Computed values

## MgCd4Te5 [Imm2]
MACE-MPA-0 (machine-learned potential) results
lowest ω_opt(Γ) (< 0 if imaginary): 27.42 cm⁻¹

## Sr3NP [Pm-3m]
MACE-MPA-0 (machine-learned potential) results
polycrystalline longitudinal sound velocity: 4.301 km/s
polycrystalline transverse sound velocity: 2.476 km/s
θD from elastic constants: 275.6 K

## CdHgZn3S5 [R3m]
DFT-PBEsol results
a-axis length: 3.910 Å
unit cell dimension c: 48.66 Å
mass per unit volume: 5.175 g/cm3
average nearest-neighbour interatomic distance: 2.361 Å

## HfMgO6SnZn [R3], -1.2% strain applied along the [0001] axis
PET-MAD-S 1.6 (machine-learned potential) results
E_strain: 1.028 meV atom⁻¹
stress along the uniaxial loading direction (positive for tension): -2.424 GPa

## Ca2O6SnZr [P4/mmm]
DFT-PBE results
average volume per atom: 13.7 Å^3/atom

## Ce3Sn [Pm-3m], at the lattice parameters of La3Sn
WC results
DOS near EF (about ±0.2 eV): 3.616 states/eV per atom
⟨vF⟩: 1.176 10⁵ m/s
spin polarisation of the electronic states near the Fermi level: 52.79 %
highest spin moment of any atom: 0.992 μ_B

## BaGe3O9Sn [P-6c2], under 4 GPa
WC results
CBM effective mass: 0.41 mₑ

## ZrMoN2 [Pmm2]
DFT-PBEsol results
ΔEf: -1.19 eV/atom